Computed values

La4Ni2N [C2/m, monoclinic] by r2SCAN -> ρλ product along the least favorable axis 29.0 ×10⁻¹⁶ Ω m²
Ca2RhCuIn [Imm2, orthorhombic] by r2SCAN -> ρλ product along the least favorable axis 20.9 ×10⁻¹⁶ Ω m²
LaPd2Zn3 [P6/mmm, hexagonal] by r2SCAN -> ρλ product along the least favorable axis 15.3 ×10⁻¹⁶ Ω m²
InTaS2 [P6_3/mmc, hexagonal] by r2SCAN -> ρλ product along the least favorable axis 38.9 ×10⁻¹⁶ Ω m²
MgSn3 [P6_3/mmc, hexagonal] by r2SCAN -> ρλ product along the least favorable axis 10.9 ×10⁻¹⁶ Ω m²
MgNiAl9 [P6_3/mmc, hexagonal] by r2SCAN -> ρλ product along the least favorable axis 15.6 ×10⁻¹⁶ Ω m²
Ag3Sn4 [C2/m] by r2SCAN -> ρλ product along the least favorable axis 12.3 ×10⁻¹⁶ Ω m²
Sc4Mo2Ge3C3 [C2/c, monoclinic] by r2SCAN -> ρλ product along the least favorable axis 57.6 ×10⁻¹⁶ Ω m²
Ba3AgSn3 [C2/m] by r2SCAN -> ρλ product along the least favorable axis 128 ×10⁻¹⁶ Ω m²
La4Mg [I4/m, tetragonal] by r2SCAN -> ρλ product along the least favorable axis 17.4 ×10⁻¹⁶ Ω m²
Ti2NbN [R-3m, rhombohedral] by r2SCAN -> ρλ product along the least favorable axis 13.4 ×10⁻¹⁶ Ω m²
SrCu3Sb2 [C2/m, monoclinic] by r2SCAN -> ρλ product along the least favorable axis 67.2 ×10⁻¹⁶ Ω m²
ErRu2Ge2 [I4/mmm, tetragonal] by r2SCAN -> ρλ product along the least favorable axis 19.0 ×10⁻¹⁶ Ω m²
Y2NiGa [P4/mmm] by r2SCAN -> ρλ product along the least favorable axis 31.5 ×10⁻¹⁶ Ω m²
Sr2Au4Zn3In [P-4m2] by r2SCAN -> ρλ product along the least favorable axis 28.3 ×10⁻¹⁶ Ω m²
Ra2EuUO6 [P2_1/c, monoclinic] by r2SCAN -> ρλ product along the least favorable axis 543 ×10⁻¹⁶ Ω m², transport spin polarisation 100 %